With DD-RSH-CAM, we obtain for the point defect Ge_S in cubic ordered ZnSe0.25S0.75 (P-43m, No. 215) (ordered alloy) a shortest Ge–S separation, defect charge +4 of 2.44 angstrom, a displacement of Ge from the lattice site in charge state +4 of 1.76 angstrom, a shortest Ge–Zn separation, defect charge +1 of 2.53 angstrom, a displacement of Ge from the lattice site in charge state +1 of 0.14 angstrom, a shortest Ge–Zn separation, defect charge 0 of 2.48 angstrom and a displacement of Ge from the lattice site in charge state 0 of 0.00 angstrom.